First-principles data

formula; space group; system; method; remark; result
Ir8Ni; I4/mmm; uniaxially strained by +0.75% along [100]; HSEsol+SOC; -; electronic density of states near the Fermi level (within about 0.2 eV) 0.858 states/eV per atom
ordered Ba0.5Ca0.5Zn; R3m; -; DFT-LDA; -; "electronic density of states near the Fermi level (within about 0.2 eV) 0.909 states/eV per atom; average Fermi velocity 3.044 10⁵ m/s"
Co4Pd3Ni3; P3m1; -; HSE06 hybrid DFT; doubtful: it includes the strain energy of another functional's geometry; ΔE_f -0.07 eV per atom
hexagonal U3O8; -; -; PBEsol+U+SOC; doubtful: it includes the strain energy of another functional's geometry; total energy with respect to the Cmmm structure 47.33 meV/atom